Q: What does ωB97X-D3(BJ) give for the transition state of the gas-phase reaction Ru(EtCp)(dmpd) + Si(OH)4 → Ru(OSi(OH)3)(dmpd) + EtCpH (singlet path; second reactant: a molecular model of a silanol, in a model with no Si-H; surface modeled: silica; EtCpH: 1-ethylcyclopentadiene, dmpd: 2,4-dimethylpentadienyl)?
A: The d(H–C) of the forming bond is 1.34 angstrom and the MBO(H···C) for the bond being formed is 0.55.